PET-MAD-S 1.6 (machine-learned potential) predicts that Zr$_3$Nb$_3$Ga$_2$ intermetallic in Pmm2, #25 has a shear modulus (Hill average) of 48.82 GPa and a Young's modulus (Hill average) of 127.0 GPa.

MACE-MPA-0 (machine-learned potential) predicts that Sn$_2$GeSiO$_6$ in R3, #146 has a shear modulus (Hill average) of 24.68 GPa, a Young's modulus (Hill average) of 63.39 GPa, an elastic constant C11 of 178.1 GPa, an elastic constant C12 of 59.14 GPa, an elastic constant C13 of 13.56 GPa and an elastic constant C33 of 40.04 GPa.

MACE-MPA-0 (machine-learned potential) predicts that La2GeSiO7 in Cm has a shear modulus (Hill average) of 31.19 GPa, a Young's modulus (Hill average) of 85.05 GPa, a Poisson's ratio (Hill average) of 0.364, a longitudinal speed of sound in a polycrystal of 5.530 km/s, a transverse speed of sound in a polycrystal of 2.560 km/s and an elastic Debye temperature of 343.9 K.

GGA-PBE gives CaZnO$_2$ (calcium zinc oxide) in P3m1, #156 (external pressure of 0.5 GPa) a shear modulus (Hill average) of 23.18 GPa, a Young's modulus (Hill average) of 64.15 GPa, an elastic constant C11 of 127.4 GPa, an elastic constant C12 of 74.58 GPa and an elastic constant C13 of 76.51 GPa.

GGA-PBE predicts that wurtzite CdTe in P6$_3$mc, #186 has a shear modulus (Hill average) of 12.92 GPa, a Young's modulus (Hill average) of 34.49 GPa, an elastic constant C11 of 53.05 GPa, an elastic constant C12 of 28.19 GPa and an elastic constant C13 of 22.35 GPa. When CdTe (F-43m) is measured, the shear modulus is 14.2 GPa. When CdTe (zincblende, F-43m) is measured, the Young's modulus is 37 GPa.

PET-MAD-S 1.6 (machine-learned potential) predicts that Al4PAs3 in Pmm2 has a shear modulus (Hill average) of 41.74 GPa, a Young's modulus (Hill average) of 104.5 GPa, a Poisson's ratio (Hill average) of 0.252, a Vickers hardness (empirical estimate) of 6.303 GPa, a longitudinal speed of sound in a polycrystal of 6.102 km/s and a transverse speed of sound in a polycrystal of 3.512 km/s.

PET-MAD-S 1.6 (machine-learned potential) gives rock-salt VC in Fm-3m a shear modulus (Hill average) of 173.7 GPa, a Young's modulus (Hill average) of 422.3 GPa, an elastic constant C11 of 576.9 GPa, an elastic constant C12 of 83.02 GPa, an elastic constant C44 of 136.8 GPa and a Poisson's ratio (Hill average) of 0.216. Experiment gives it a shear modulus of 157 GPa (298 K), a Young's modulus of 430 GPa (cubic) and a Poisson's ratio of 0.22 (298 K).

EAM (force field) gives TiCu intermetallic in P6$_3$/mmc, #194 (remark: doubtful: it relaxed to a cell whose proportions differ from the given one's by over 8%) a shear modulus (Hill average) of 31.15 GPa, a Young's modulus (Hill average) of 84.32 GPa, an elastic constant C11 of 133.7 GPa, an elastic constant C12 of 96.27 GPa, an elastic constant C13 of 55.08 GPa and an elastic constant C33 of 183.4 GPa. In experiments on TiCu (amorphous), the Young's modulus is 98.6 GPa.